DFT results

crystal	functional	remark	ΔE_ads (negative for stable adsorption) [eV]	formation energy referenced to gas-phase HCl, SiH4 and H2 [eV]
SiH2Cl2 adsorbed on Si-terminated ZrSi2(021) (axes c < a < b)	r²SCAN+rVV10//rev-vdW-DF2	the same calculation in rev-vdW-DF2 missed its lab check	-0.46	-2.13